crystal  symmetry  case  method  remark  result  measured
HfZrTa₂Se₈  Cm  Br incorporated on the Se sublattice (site 6 of 8), 1 in 16  HSE06  -  mean density of states in a window of roughly ±0.4 eV centred on E_F 0.278 states/eV per atom  -
WC-type TaN  -  Al incorporated on the Ta sublattice, 1 in 18  r²SCAN  -  ΔE_sub 2.96 eV  -
ScAgPtO₄  Imma  neutral vacancy on the O sublattice (next to 1 Ag, 2 Pt and 1 Sc), 28-atom cell, from the pure elements  r²SCAN  -  formation enthalpy 2.43 eV  -
alpha-CuI₂O₆  -  Mn incorporated on the Cu sublattice, 1 in 4  r2SCAN+rVV10  -  total magnetic moment per cell 7.969 Bohr magnetons; largest local magnetic moment (spin contribution) 4.281 Bohr magnetons  -
ScTi₂N₂  Immm  -  LDA  doubtful: it includes the strain energy of another functional's geometry  E_f -1.88 eV atom⁻¹  -
Cu₄Al₄S₄TeSe₃  Pm  -  r²SCAN  -  average electron effective mass 0.21 m_0  -
NaYTl₂Cl₆(11-20) surface  R-3  3.8 Å film  HISS  -  calculated bandgap 4.46 eV  -
KTlCu2Cl4  I222  (100) surface, 11.0 Å film  PBEsol  -  ionization potential (IP) 5.95 eV  -
Ta₂Cr₂O₁₁  R-3m  -  PET-OMat-S+D3(BJ) (machine-learned potential)  -  lowest q = 0 optical phonon frequency ν_opt (minus sign if imaginary) -34.79 1/cm  -
YCuOSe  P4/nmm  (100) surface, 9.6 Å film  WC  -  calculated bandgap 0.79 eV  bulk YCuOSe (P4/nmm): optical gap 2.58 eV (polycrystal, bulk sample)
Ni₅Al  Pmmn  -  MEAM (force field)  doubtful: it relaxed to a cell whose proportions differ from the given one's by over 8%  volume 11.2 Å^3/atom  -
Sc₄ZrCu  P4/mmm  neutral vacancy on the Sc sublattice (12-fold site), 24-atom cell, from the pure elements  LDA  doubtful: it includes the strain energy of another functional's geometry  formation enthalpy 2.29 eV  -
Ga₆PNAs₃Sb  Pm  -  optB88-vdW  doubtful: it includes the strain energy of another functional's geometry  Ga₆P₂As₃Sb–Ga₆N₂As₃Sb mixing energy (Pmm2 endmembers as reference) 11.81 meV atom⁻¹  -
CaLa₂Ag₆  P6/mmm  -  PBEsol  -  mean density of states in a window of roughly ±0.4 eV centred on E_F 0.694 states/eV per atom  -
Fe₇Pt₃Ni₂  P2/m  -  N12  -  mean density of states in a window of roughly ±0.4 eV centred on E_F 1.013 states/eV per atom; spin polarization around the Fermi energy -36.43 %; largest local magnetic moment (spin contribution) 2.609 Bohr magnetons  -
MgCd₄Se₅(100) surface  I-4  4.8 Å film  HSE06  -  surface energy γ 0.50 J/m^2  -